{"formula": "GaAl", "sg": "No. 39", "xc": "PET-OMat-S (machine-learned potential)", "volume per atom [Å3/atom]": 20.0}
{"formula": "(110)-oriented CoPt₂Ni surface", "sg": "No. 47", "case": "t_film = 4.3 Å", "xc": "EAM (force field)", "remark": "doubtful", "surface energy σ [J/m^2]": 2.38}